Relaxed structures from a DFT study of MoF5 adsorbed on Si-terminated Mo3Si(110) precovered with 14.8 H per nm²

They can include metastable forms and reference structures, such as a clean host or a free molecule. Learned potentials proposed many of the starting structures, and made any amorphous part.

A slab (F5H20Mo49Si24), relaxed in rev-vdW-DF2 with the first 32 atoms held:
98
Lattice="11.9807 0 0 -3.9936 11.2955 0 0 0 22.5" pbc="T T F"
Si 5.99 0 6
Si 9.984 1.412 6
Si 1.997 2.824 6
Si 5.99 4.236 6
Si -1.997 5.648 6
Si 1.997 7.06 6
Si 5.99 8.472 6
Si -1.997 9.884 6
Mo 0.499 0.706 6.865
Mo 3.494 0.706 6.865
Mo -0.499 3.53 6.865
Mo 8.486 3.53 6.865
Mo 4.493 6.354 6.865
Mo 7.488 6.354 6.865
Mo 0.499 9.178 6.865
Mo 3.494 9.178 6.865
Mo 7.987 0.706 7.729
Mo 5.99 2.118 7.729
Mo 3.994 3.53 7.729
Mo 1.997 4.942 7.729
Mo 0 6.354 7.729
Mo -1.997 7.766 7.729
Mo 7.987 9.178 7.729
Mo 5.99 10.589 7.729
Mo 1.498 2.118 8.594
Mo 10.483 2.118 8.594
Mo 6.489 4.942 8.594
Mo 9.485 4.942 8.594
Mo 2.496 7.766 8.594
Mo 5.491 7.766 8.594
Mo -1.498 10.589 8.594
Mo 1.498 10.589 8.594
Si 3.993 1.412 9.403
Si 7.983 2.818 9.408
Si 3.98 5.644 9.415
Si 3.994 9.884 9.403
Si 7.987 11.282 9.415
Si 0.002 4.234 9.459
Si 7.984 7.062 9.459
Si 0.02 8.501 9.47
Mo 9.466 0.668 10.339
Mo 6.529 0.761 10.268
Mo 5.459 3.499 10.339
Mo 2.512 3.582 10.338
Mo 1.452 6.308 10.309
Mo -1.458 6.411 10.261
Mo -2.525 9.12 10.309
Mo 6.533 9.21 10.338
Mo 2.02 0.711 11.136
Mo -0.004 2.105 11.127
Mo 9.968 3.493 11.125
Mo 7.957 4.915 11.125
Mo 5.978 6.346 11.127
Mo 3.99 7.79 11.137
Mo 2.012 9.236 11.238
Mo 0.049 10.623 11.238
Mo 4.464 2.047 12.08
Mo 7.573 2.239 12.071
Mo 3.573 5.1 12.103
Mo -0.415 7.886 12.139
Mo 4.435 10.54 12.081
Mo 7.609 10.718 12.103
Mo 0.405 4.873 12.235
Mo 8.452 7.656 12.234
H 3.285 0.577 12.539
H 0.677 0.992 12.539
H -0.647 3.267 12.521
H 7.288 6.127 12.519
H 4.702 6.616 12.541
H 3.443 8.939 12.539
H 8.651 3.765 12.565
Si -1.932 5.741 12.585
Si 6.111 0.171 12.771
Si 1.971 6.936 12.79
Si -2.106 9.818 12.79
Si 2.082 3.055 12.88
Si 5.845 4.037 12.949
Si 6.178 8.629 12.88
Si 9.844 1.209 12.95
H 4.89 2.616 13.704
H -0.751 5.216 13.664
H 9.16 6.678 13.663
H 4.825 11.13 13.706
H 7.593 2.269 13.803
H 0.977 4.356 13.794
H 3.56 4.993 13.833
H 7.77 8.023 13.79
H 7.513 10.669 13.833
Mo 0.569 9.276 13.95
H 2.009 2.371 14.21
F -0.591 7.637 14.249
H 5.56 8.33 14.209
H 10.211 1.713 14.305
H 6.198 4.552 14.304
F 2.166 7.757 14.3
F -1.396 10.275 14.3
F 1.815 11.041 14.399
F 0.586 9.302 15.835

A slab (F5H20Mo49Si24), relaxed in rev-vdW-DF2 with the first 32 atoms held:
98
Lattice="11.9807 0 0 -3.9936 11.2955 0 0 0 22.5" pbc="T T F"
Si 5.99 0 6
Si 9.984 1.412 6
Si 1.997 2.824 6
Si 5.99 4.236 6
Si -1.997 5.648 6
Si 1.997 7.06 6
Si 5.99 8.472 6
Si -1.997 9.884 6
Mo 0.499 0.706 6.865
Mo 3.494 0.706 6.865
Mo -0.499 3.53 6.865
Mo 8.486 3.53 6.865
Mo 4.493 6.354 6.865
Mo 7.488 6.354 6.865
Mo 0.499 9.178 6.865
Mo 3.494 9.178 6.865
Mo 7.987 0.706 7.729
Mo 5.99 2.118 7.729
Mo 3.994 3.53 7.729
Mo 1.997 4.942 7.729
Mo 0 6.354 7.729
Mo -1.997 7.766 7.729
Mo 7.987 9.178 7.729
Mo 5.99 10.589 7.729
Mo 1.498 2.118 8.594
Mo 10.483 2.118 8.594
Mo 6.489 4.942 8.594
Mo 9.485 4.942 8.594
Mo 2.496 7.766 8.594
Mo 5.491 7.766 8.594
Mo -1.498 10.589 8.594
Mo 1.498 10.589 8.594
Si 3.993 1.412 9.403
Si 7.983 2.818 9.409
Si 3.98 5.644 9.415
Si 3.994 9.883 9.403
Si 7.988 11.281 9.415
Si 0.003 4.234 9.459
Si 7.984 7.062 9.459
Si 0.021 8.501 9.47
Mo 9.467 0.667 10.339
Mo 6.529 0.761 10.267
Mo 5.46 3.5 10.339
Mo 2.512 3.582 10.338
Mo 1.452 6.307 10.309
Mo -1.457 6.411 10.261
Mo -2.524 9.12 10.308
Mo 6.533 9.21 10.338
Mo 2.02 0.711 11.137
Mo -0.004 2.104 11.128
Mo 9.969 3.493 11.125
Mo 7.958 4.916 11.124
Mo 5.978 6.345 11.128
Mo 3.99 7.789 11.137
Mo 2.012 9.236 11.238
Mo 0.05 10.623 11.238
Mo 4.465 2.047 12.08
Mo 7.574 2.239 12.071
Mo 3.574 5.099 12.103
Mo -0.414 7.885 12.139
Mo 4.435 10.539 12.081
Mo 7.61 10.717 12.103
Mo 0.407 4.874 12.234
Mo 8.454 7.656 12.234
H 3.286 0.577 12.539
H 0.676 0.992 12.541
H -0.646 3.267 12.52
H 7.29 6.128 12.52
H 4.704 6.616 12.542
H 3.443 8.938 12.539
H 8.652 3.764 12.564
Si -1.932 5.739 12.584
Si 6.111 0.17 12.77
Si 1.972 6.935 12.791
Si -2.105 9.818 12.791
Si 2.081 3.055 12.88
Si 5.848 4.034 12.95
Si 6.18 8.628 12.88
Si 9.844 1.208 12.95
H 4.891 2.612 13.706
H -0.751 5.218 13.663
H 9.163 6.68 13.663
H 4.825 11.129 13.706
H 7.595 2.276 13.803
H 0.978 4.356 13.792
H 3.555 4.989 13.833
H 7.775 8.021 13.792
H 7.507 10.666 13.833
Mo 0.569 9.276 13.949
H 2.008 2.371 14.21
F -0.59 7.636 14.25
H 5.56 8.331 14.21
H 10.216 1.71 14.305
H 6.195 4.553 14.305
F 2.165 7.757 14.302
F -1.396 10.275 14.302
F 1.816 11.04 14.398
F 0.589 9.304 15.835

A slab (F5H20Mo49Si24), relaxed in rev-vdW-DF2 with the first 32 atoms held:
98
Lattice="11.9807 0 0 -3.9936 11.2955 0 0 0 22.5" pbc="T T F"
Si 5.99 0 6
Si 9.984 1.412 6
Si 1.997 2.824 6
Si 5.99 4.236 6
Si -1.997 5.648 6
Si 1.997 7.06 6
Si 5.99 8.472 6
Si -1.997 9.884 6
Mo 0.499 0.706 6.865
Mo 3.494 0.706 6.865
Mo -0.499 3.53 6.865
Mo 8.486 3.53 6.865
Mo 4.493 6.354 6.865
Mo 7.488 6.354 6.865
Mo 0.499 9.178 6.865
Mo 3.494 9.178 6.865
Mo 7.987 0.706 7.729
Mo 5.99 2.118 7.729
Mo 3.994 3.53 7.729
Mo 1.997 4.942 7.729
Mo 0 6.354 7.729
Mo -1.997 7.766 7.729
Mo 7.987 9.178 7.729
Mo 5.99 10.589 7.729
Mo 1.498 2.118 8.594
Mo 10.483 2.118 8.594
Mo 6.489 4.942 8.594
Mo 9.485 4.942 8.594
Mo 2.496 7.766 8.594
Mo 5.491 7.766 8.594
Mo -1.498 10.589 8.594
Mo 1.498 10.589 8.594
Si 3.991 1.412 9.395
Si 7.987 2.818 9.41
Si 3.978 5.647 9.415
Si 7.984 7.056 9.443
Si 4.014 9.891 9.45
Si -3.977 11.294 9.412
Si 0 4.242 9.458
Si 0.016 8.503 9.47
Mo 6.535 0.75 10.268
Mo 9.47 0.666 10.32
Mo 5.461 3.495 10.345
Mo 2.513 3.591 10.338
Mo 1.448 6.316 10.307
Mo -1.483 6.425 10.27
Mo -2.519 9.106 10.329
Mo 6.567 9.213 10.296
Mo 2.03 0.726 11.136
Mo 0.005 2.124 11.123
Mo 9.971 3.502 11.137
Mo 7.957 4.922 11.12
Mo 5.99 6.346 11.108
Mo 3.993 7.777 11.167
Mo 2.006 9.222 11.23
Mo 0.054 10.629 11.241
Mo 4.471 2.04 12.068
Mo 7.587 2.219 12.075
Mo 3.575 5.108 12.109
Mo -0.431 7.885 12.144
Mo 7.629 10.765 12.087
Mo 0.401 4.876 12.233
Mo 4.448 10.499 12.18
Mo 8.429 7.675 12.41
H 3.303 0.562 12.54
H 0.688 1.036 12.542
H -0.646 3.273 12.524
H 7.281 6.087 12.514
H 8.64 3.775 12.559
Si -1.928 5.732 12.592
H 4.761 6.578 12.561
H 3.356 8.985 12.569
Si 6.099 8.727 12.697
Si 6.151 0.167 12.79
Si 1.963 6.941 12.793
Si -2.117 9.847 12.793
Si 9.874 1.249 12.913
Si 2.093 3.062 12.875
Si 5.864 4.018 12.946
H 4.905 2.641 13.684
H -0.714 5.232 13.671
H 9.08 6.501 13.716
H 7.124 7.905 13.737
H 7.537 2.28 13.804
H 0.977 4.327 13.781
H 3.559 4.967 13.836
H -2.951 8.477 13.826
H 7.669 10.738 13.817
Mo 0.538 9.288 13.95
H 4.381 10.67 13.901
H 2.028 2.378 14.205
H 10.243 1.756 14.271
H 6.206 4.556 14.294
F -0.597 7.63 14.252
F 2.125 7.762 14.307
F -1.419 10.314 14.297
F 1.725 11.079 14.397
F 0.541 9.322 15.837

A slab (H20Mo48Si24), relaxed in rev-vdW-DF2 with the first 32 atoms held:
92
Lattice="11.9807 0 0 -3.9936 11.2955 0 0 0 22.5" pbc="T T F"
Si 5.99 0 6
Si 9.984 1.412 6
Si 1.997 2.824 6
Si 5.99 4.236 6
Si -1.997 5.648 6
Si 1.997 7.06 6
Si 5.99 8.472 6
Si -1.997 9.884 6
Mo 0.499 0.706 6.865
Mo 3.494 0.706 6.865
Mo -0.499 3.53 6.865
Mo 8.486 3.53 6.865
Mo 4.493 6.354 6.865
Mo 7.488 6.354 6.865
Mo 0.499 9.178 6.865
Mo 3.494 9.178 6.865
Mo 7.987 0.706 7.729
Mo 5.99 2.118 7.729
Mo 3.994 3.53 7.729
Mo 1.997 4.942 7.729
Mo 0 6.354 7.729
Mo -1.997 7.766 7.729
Mo 7.987 9.178 7.729
Mo 5.99 10.589 7.729
Mo 1.498 2.118 8.594
Mo 10.483 2.118 8.594
Mo 6.489 4.942 8.594
Mo 9.485 4.942 8.594
Mo 2.496 7.766 8.594
Mo 5.491 7.766 8.594
Mo -1.498 10.589 8.594
Mo 1.498 10.589 8.594
Si 3.995 1.419 9.403
Si 7.987 2.824 9.402
Si 3.989 5.641 9.411
Si 0.004 8.477 9.427
Si 4 9.887 9.403
Si 7.982 11.289 9.411
Si -0.008 4.231 9.452
Si 7.985 7.051 9.452
Mo 9.455 0.652 10.348
Mo 6.531 0.764 10.278
Mo 5.45 3.484 10.349
Mo 1.475 6.257 10.298
Mo -1.439 6.437 10.307
Mo -2.58 9.125 10.298
Mo 2.519 3.577 10.351
Mo 6.526 9.215 10.351
Mo 2.013 0.696 11.13
Mo 0.001 2.099 11.14
Mo 9.97 3.497 11.131
Mo 7.961 4.917 11.131
Mo 5.972 6.348 11.141
Mo 3.978 7.777 11.13
Mo 1.995 9.207 11.132
Mo 0.029 10.598 11.132
Mo -0.359 7.965 12.022
Mo 4.468 1.996 12.12
Mo 7.583 2.253 12.072
Mo 3.559 5.096 12.131
Mo 4.387 10.525 12.12
Mo 7.612 10.703 12.131
Mo 0.373 4.827 12.236
Mo 8.421 7.609 12.237
H 3.261 0.556 12.544
H 0.667 0.986 12.55
H -0.689 3.227 12.543
H 7.266 6.074 12.543
H 4.702 6.604 12.55
H 3.431 8.908 12.544
H 8.668 3.787 12.566
Si -1.898 5.787 12.603
Si 6.082 0.129 12.696
Si 1.865 6.952 12.71
Si -2.054 9.725 12.71
Si 9.821 1.198 12.949
Si 2.079 3.047 12.883
Si 5.844 4.01 12.948
Si 6.173 8.623 12.882
H 4.845 2.583 13.745
H -0.761 5.204 13.686
H 9.154 6.665 13.686
H 4.813 11.074 13.746
H 7.599 2.275 13.802
H 0.947 4.348 13.803
H 3.532 4.851 13.846
H 7.776 7.991 13.803
H 7.389 10.6 13.846
H 2.001 2.375 14.218
H 5.566 8.326 14.218
H 10.212 1.691 14.302
H 6.175 4.545 14.302
